Simulation summary

Crystal; Symmetry; Case; Theory; Result
Ba3FeRu2O9; No. 194; -; r2SCAN+U; "Ba c-axis RMS displacement at 298 K 0.085 Å; root-mean-square displacement of barium perpendicular to the c axis at 298 K 0.077 Å; Fe c-axis RMS displacement at 298 K 0.067 Å; root-mean-square displacement of iron perpendicular to the c axis at 298 K 0.068 Å; Ru c-axis RMS displacement at 298 K 0.057 Å; root-mean-square displacement of ruthenium perpendicular to the c axis at 298 K 0.057 Å"
Ti5Si3 (pentatitanium trisilicide); No. 193; at a temperature of 300 K; r²SCAN; "median free path of the heat carriers 54 nm; κ-weighted median phonon speed 4.2 km/s; median phonon scattering time for heat-carrying modes 14 ps"